Simulation summary

At the PBEsol level, InAuO [Cmme] (ε_biax = -3% in the (100) plane) shows a density of states within about 0.2 eV of the Fermi level of 0.090 states/eV per atom, an energy relative to the unstrained cell of 8.351 meV/atom and a mean in-plane stress, positive in tension of -2.041 GPa.
At the vdW-DF-cx level, ZrMoN2 [P-6m2] (+1% (0001) biaxial strain, out-of-plane dimension fixed) shows a density of states within about 0.2 eV of the Fermi level of 0.430 states/eV per atom, a mean Fermi velocity of 4.407 10⁵ m/s, an energy relative to the unstrained cell of 4.821 meV/atom and a mean in-plane stress, positive in tension of 5.714 GPa.
At the PBE+D3(BJ) level, W2S3Se [P-3m1] shows a lowest optical phonon at the zone centre (negative if imaginary) of 19.20 cm⁻¹.
According to rVV10, B6N5As [R32] has a mean electron effective mass of 0.70 m_e.